Computed values

HSE12s+SOC gives Ti2Ta3WC3 (space group P3m1) a calculated energy band gap of 0.00 eV.
GGA-PBEsol gives Ba3MoO6 (space group C2/m) (+0.75% (001) biaxial strain) (remark: without LO-TO splitting) a top zone-centre optical mode of 744 cm^-1.
r²SCAN predicts that TiMoP (space group Pmmn) (remark: doubtful: it includes the strain energy of another functional's geometry) has a formation energy from the elements of -0.77 eV per atom.
GGA-PBEsol predicts that B4As3P (space group Cm) has an ω_max(Γ) of the simulation cell of 737.5 cm^-1 and an E_mix (ref. BAs and BP, both P63mc) of 11.90 meV/atom.
r²SCAN predicts that Pd5SnSi (space group P4/mmm) has an intrinsic resistivity at 300 K of 12.8 micro-ohm cm.
optB88-vdW predicts that Ni5Al3 (space group Cmmm) (+2% (100) biaxial strain) (remark: without LO-TO splitting) has a top zone-centre optical mode of 392 cm^-1.
GGA-PBEsol gives PbZn2HgS4 (space group I-42m) a formation energy from the elements of -0.48 eV per atom.
r²SCAN predicts that Mg3Ag2Zn (space group Cmmm) has a mean atomic volume of 17.8 A^3/atom.
GGA-PBEsol gives YPt4In (space group F-43m) a formation energy from the elements of -0.80 eV per atom.
HSE predicts that CaHOF (space group R3m) (+1.6% (0001) biaxial strain, out-of-plane dimension fixed) has a calculated Eg (direct) of 6.612 eV, an elastic strain energy of 3.013 meV/atom and an avg. in-plane stress (+ = tension) of 2.102 GPa.
HSE predicts that MgHg2Te3 (space group Imm2) (P = 6 GPa) (remark: without LO-TO splitting) has a top zone-centre optical mode of 303 cm^-1.
M06-HF predicts that Pb4Cd2S3Se3 (space group C2/m) (+1.5% uniaxial strain parallel to [010]) has a calculated energy band gap of 5.60 eV.